Calculated properties

YCrTiO5 (Pbam), at 600 K
functional: r2SCAN+U
a-axis lattice thermal conductivity: 2.2 W m⁻¹ K⁻¹
lattice thermal conductivity κl in the b direction: 3.8 W m⁻¹ K⁻¹
c-axis lattice thermal conductivity: 3.1 W m⁻¹ K⁻¹

Al2MoO6 (P4_2/mnm, No. 136), 300 K
functional: r²SCAN
lattice component of thermal conductivity (κl): 11 W m⁻¹ K⁻¹
lattice thermal conductivity κ_pure of isotopically pure material: 11 W m⁻¹ K⁻¹
phonon thermal conductivity for a grain size of 100 nm: 7.6 W m⁻¹ K⁻¹
phonon thermal diffusivity: 3.8 mm²/s
volumetric specific heat at constant volume: 2.97 MJ/(m³ K)
heat-capacity-weighted anharmonic linewidth-to-frequency ratio in percent: 2.1

stillwellite-type barium borophosphate, 300 K
functional: r²SCAN
a-axis lattice thermal conductivity: 1.6 W m⁻¹ K⁻¹
lattice thermal conductivity κl in the b direction: 1.6 W m⁻¹ K⁻¹
c-axis lattice thermal conductivity: 4.7 W m⁻¹ K⁻¹

double perovskite Y2CoMnO6, 300 K
functional: r2SCAN+U
lattice component of thermal conductivity (κl): 6.7 W m⁻¹ K⁻¹
lattice thermal conductivity κ_pure of isotopically pure material: 6.7 W m⁻¹ K⁻¹
phonon thermal conductivity for a grain size of 100 nm: 4.4 W m⁻¹ K⁻¹
phonon thermal diffusivity: 2.3 mm²/s
volumetric specific heat at constant volume: 2.94 MJ/(m³ K)
heat-capacity-weighted anharmonic linewidth-to-frequency ratio in percent: 1.7